Calculated properties

Calculations on the V(O) defect in monoclinic HfO2 (P21/c) (3-coordinate O site, mean O–Hf bond length 2.08 Å, spin-only moments 1 μB (charge +1) and 0 μB (charge 0), charge 0 in a higher-lying local minimum) with r2SCAN meta-GGA (remark: such energies were too low in their lab check) yield a vertical emission energy if radiative (electron capture at charge +1) of 0.28 eV and a vertical photoionization energy (electron release from charge 0) of 2.21 eV.